At the r2SCAN level, trigonal NiSe (space group P-3m1) (remark: doubtful: it includes the strain energy of another functional's geometry) shows a heat of formation of -0.3 eV/atom. In experiments on NiSe (phase not stated), the formation enthalpy is -14.7 kcal/mol (precipitated). At the r²SCAN+rVV10 level, tetragonal FeGa5 (space group I4/mcm) shows an average DOS within approximately ±0.4 eV of the Fermi level of 0.390 states/eV per atom, a spin polarization ratio near the Fermi energy of -36.18 % and a maximum spin magnetic moment on a single atom of 1.794 μB.